DFT results

In4AlP3Bi2 (I-4m2)
functional: MACE-MPA-0 (machine-learned potential)
remark: without LO-TO splitting
highest Γ-point phonon frequency: 295 cm^-1

hexagonal lanthanum oxysulfide, (0001)-plane biaxial strain: +3%
functional: DFT-r2SCAN
lattice strain Δd/d0 of the (0001) planes: -2.553 %